{"formula": "amorphous-phase ZrF4", "case": "reaction Zr(CO)* + 4 F* → Zr vacancy + ZrF4(CO)(g) at a top Zr atom (originally bonded to 6 F), periodic surface cell, 1.39 nm² in area", "xc": "r²SCAN+rVV10", "remark": "not checked against measurements; one site of one small amorphous model", "desorption energy of the etch product [eV]": 3.01}
{"formula": "polar orthorhombic (Pca21) Hf0.25Zr0.75O2 with Y on 6.25% of the cation sites and compensating vacancies on 1.56% of the O sites", "case": "stress-free, one quasi-random Zr23Hf7Y2O63 cell, uniform polarization reversal through the tetragonal structure", "xc": "r²SCAN+rVV10", "mean travel of the anions relative to the cations [Å]": 0.532, "effective charge of an anion over its travel [e]": -1.97}
{"formula": "gas-phase reaction of CuI with CH4 giving the oxidative-addition product CuH(CH3)I", "xc": "PBE0-D3(BJ)//ωB97X-D3(BJ)", "remark": "the same calculation in ωB97M-V missed its lab check on transition metals' reaction enthalpies; a species has a lower, rearranged form; a species is a high-lying triplet, not what would really form", "reaction enthalpy at 298 K [kJ/mol]": 242.3}
{"formula": "O3 on am-Ta2O5 with a surface OH concentration of 4.7×10¹⁴ cm⁻²", "case": "molecular adsorption, coverage 0.79 nm⁻²", "xc": "HSE06-D3//r²SCAN+rVV10", "remark": "not checked against measurements; the gap nearly closes, so it's sensitive to the cell and method; one small patch, and a learned potential made the glass; the surface is metastable, as it has a lower form", "adsorption energy (negative if bound) [eV]": -0.33}
{"formula": "single Pd atom adsorbed on the bare (-111) surface of monoclinic HfO2", "xc": "PBEsol", "remark": "the same calculation in r2SCAN+rVV10 missed its lab check on metal adatoms", "adsorption energy from the free atom (negative if bound) [eV]": -2.310}
{"formula": "Hf0.5Zr0.5O2/SiO2/Si(001)", "case": "Si atom (bonded to 4 O at 1.59 to 1.62 Å; 3.5 Å from the defect's centre; 1.7 Å into the amorphous SiO2 from the SiO2/Hf0.5Zr0.5O2 interface nearest the channel's lower face) at an O vacancy (charge +2; 0.9 Å into the amorphous Hf0.5Zr0.5O2 from the SiO2/Hf0.5Zr0.5O2 interface nearest the channel's lower face) in a stack", "xc": "r²SCAN ΔSCF on HSE06 geometries", "remark": "atoms' shifts narrowly missed their lab check; one small model of the interface; includes a wider rearrangement of the stack; atoms move off their sites; the frozen core made Si's shifts 12% too large in test molecules", "core-level Si 2p binding-energy shift (relative to the same atom without the defect) [eV]": -0.13}
{"formula": "Mn at the coincidence-site interface formed by joining Mo(110) to Ru(0001)", "case": "one impurity atom per 1.05 nm², near-coincidence match of 15:16 surface cells, in-plane rotation 24.7°, misfit accommodated by straining the ruthenium 3% and 0.9%", "xc": "RPBE", "remark": "not checked against measurements; an idealized interface, with no sites tried inside the Ru", "segregation energy from a substitutional site in bulk Mo (negative if bound) (most stable site) [eV]": -0.27}
{"formula": "amorphous 1:1:4 indium-gallium-zinc oxide", "case": "O atom (bonded to 1 Ga and 3 Zn at 1.84 to 2.09 Å), quenched structure 6, no defects", "xc": "HSE06 on r²SCAN geometries", "remark": "such values missed their lab check; a learned potential made the glass", "quadrupole coupling C_Q of ¹⁷O [MHz]": -1.92}
{"formula": "non-crystalline In-Ga oxide of metal composition In:Ga = 3:1", "case": "O atom (bonded to 4 In; 3.95 Å from the defect) at interstitial H (charge -1; as H on metal; nearest metals In at 1.8 Å, In at 1.9 Å, In at 3.0 Å, In at 3.1 Å and In at 3.1 Å)", "xc": "HSE06 on r²SCAN geometries", "remark": "such values missed their lab check; a learned potential made the glass; usually not the lowest form at this charge", "quadrupole coupling C_Q of ¹⁷O [MHz]": -1.34}
{"formula": "loss of one H atom from adsorbed AlH2 to the surface, forming AlH* and H*, on Al-terminated Ni2Al3(10-11)", "xc": "harmonic transition-state theory on r²SCAN+rVV10//rev-vdW-DF2", "remark": "the same calculation in rev-vdW-DF2 missed its lab check on barriers", "log10 of the forward rate constant in s⁻¹ (200 °C)": 10.8, "log10 of the forward rate constant in s⁻¹ (300 °C)": 11.3, "log10 of the forward rate constant in s⁻¹ (400 °C)": 11.7, "log10 of the backward rate constant in s⁻¹ (300 °C, per site at unit coverages)": 8.9}
{"formula": "InGaZnO4 (indium gallium zinc oxide)", "sg": "No. 10", "case": "V_Ga–W_In complex, cations ordered, In site, first shell of 6 O with mean distance 2.19 Å, m_tot = 2 μB at q = +2 and 1 μB at q = +1", "xc": "r2SCAN", "remark": "one charge would lose its carrier to a band; such energies were too low in their lab check", "vertical emission energy if radiative (electron capture at charge +2) [eV]": 1.42, "vertical photoionization energy (hole release from charge +2) [eV]": 0.37}
{"formula": "ordered Mg0.25Zn0.75Se", "sg": "No. 215", "case": "Ga_Zn defect, alloy with ordered site occupancies", "xc": "HSE06", "remark": "a further charge may be stable; this method missed its lab check", "highest stable charge [e]": 1, "lowest stable charge [e]": 0.00}
{"formula": "Ni(CO)4 on Al/Ni-terminated NiAl(110)", "xc": "rev-vdW-DF2", "shortest bond from adsorbate Ni to surface Al [Å]": 2.68}
{"formula": "reaction cyclo[CH(SiI2)CHCHCHCH]* → cyclo[CH(SiI)CHCHCHCH]* + I* on Si-terminated HfSi(210) (axes b < c < a)", "xc": "rev-vdW-DF2", "I-Si distance in the transition state (breaking bond) [Å]": 3.18, "magnitude of the transition state's imaginary frequency (rigid slab) [cm-1]": 57, "net Bader charge on the adsorbate in the transition state [e]": -0.92, "zero-point correction to the forward barrier [eV]": 0.00}
{"formula": "interstitial N2 molecule in a-InGaZnO of composition In:Ga:Zn = 1:1:2", "case": "adjacent to a void, where the charge 0 state is an N2 molecule with no metal bound to either N, Fermi energy at the conduction band edge, relative to gaseous N2", "xc": "HSE06 (relaxed in HSE06)", "remark": "a learned potential made the glass; not checked against measurements; without dispersion; one site in one model", "formation energy (charge 0) [eV]": 1.25}
{"formula": "zinc-blende GaP", "case": "Si_Ga–O_P complex, charge 0, atom: O with 1 Si at 1.62 Å and 1 Ga at 1.97 Å, part of the defect", "xc": "PBEsol ΔSCF on r²SCAN geometries", "remark": "such values missed their lab check; one k-point can split like atoms by about 0.3 eV", "core-level O 1s binding-energy shift (relative to O on P's site at charge +1) [eV]": -0.46}
{"formula": "clean Ru(0001) surface", "case": "band of the rock of CH3 bonded to three Ru (the lower in wavenumber of 2 such; one mode per cell) at the reacting site after the step OMe* → O* + CH3* (earlier: OMe is adsorbed alone), computational cell 1.0 nm² in area", "xc": "PBEsol", "remark": "such values missed their lab check in r2SCAN+rVV10; the product may have lower forms", "harmonic wavenumber [cm-1]": 416}
{"formula": "CF4 on the bare InP(110) surface", "case": "molecular adsorption, coverage 0.68 nm⁻²", "xc": "HSE06-D3//r²SCAN+rVV10", "remark": "the same calculation in r2SCAN+rVV10 missed its lab check", "adsorption energy (negative if bound) [eV]": -0.19}
{"formula": "Hf0.5Zr0.5O2 (polar orthorhombic, No. 29) doped with Sc and V on 9.38% and 9.38% of the cation sites respectively", "case": "zero stress, one Hf13Zr13Sc3V3O64 special quasirandom structure (SQS)", "xc": "r²SCAN+rVV10", "effective coordination number of V": 4.4, "mean bond length of V [Å]": 1.813, "effective coordination number of O": 3.1, "mean bond length of O [Å]": 2.079}
{"formula": "amorphous In-Ga-Zn oxide (In:Ga:Zn = 1:4:1)", "case": "O atom (bonded to 2 In, 1 Ga and 1 Zn; 2.72 Å from the defect) at interstitial H (charge -1; as H on metal; nearest metals In at 1.9 Å, In at 2.1 Å, Ga at 2.8 Å, In at 3.0 Å and Ga at 3.0 Å)", "xc": "LAK on r²SCAN geometries", "remark": "such values missed their lab check; a learned potential made the glass; usually not the lowest form at this charge; the sign means little, as η is near 1", "quadrupole coupling C_Q of ¹⁷O [MHz]": -2.50}
{"formula": "the aqueous equilibrium [Mn(H2O)6]³⁺ + H3SiO4⁻ ⇌ [Mn(H3SiO4)(H2O)5]²⁺ + H2O", "case": "ligand, in any protonation state: silicate", "xc": "r²SCAN-D4/SMD//B3LYP-D4 with 12 explicit outer waters", "remark": "the same calculation in ωB97M-V/SMD missed its lab check; the method's mean absolute error on like measurements is 2.9 log units", "log10 of the binding constant at 25 °C": 11.2}
{"formula": "(111)-oriented bixbyite In2O3 with a clean surface", "case": "ligand transfer O* + CF4 → O-CF3* + F*, which hands F to a top In atom (originally bonded to 5 O), periodic surface cell, 1.78 nm² in area", "xc": "ωB97M-V//r²SCAN+rVV10", "remark": "not checked against measurements", "adsorption energy before reaction (negative if bound) [eV]": -0.34}
{"formula": "amorphous SiO2 bearing 4.1 fluorine atoms per square nanometer", "case": "surface Si atom (bonded to 3 O, and to C of the adsorbate; 3.3 Å below the adsorbate-free surface's top heavy atom) beside reacted CF2 (inserted into a surface Si-O bond), θ = 0.69 nm⁻²", "xc": "PBEsol ΔSCF on r²SCAN+rVV10 geometries", "remark": "its lab check passed, but had no case like this; one small patch, and a learned potential made the glass; the surface is metastable, as it has a lower form; other products may be lower", "core-level Si 2p3/2 binding energy (from the vacuum level of the adsorbate-free surface, calibrated to one measured line) [eV]": 108.72, "core-level Si 2p3/2 binding-energy shift (relative to the substrate's own line) [eV]": -0.53}
{"formula": "Ga-site vacancy with 3 H atoms added, near the interface of Al2O3 on (0001) GaN", "case": "0.8 Å deep in GaN, interface 1, Ga-face (0001) GaN/Al2O3", "xc": "HSE06", "remark": "one site in one model; a metastable level; the defect moves or rebonds away from this site; includes a wider rearrangement of the stack; this method missed its lab check", "transition level above valence band of GaN (+3/+2) [eV]": 1.45}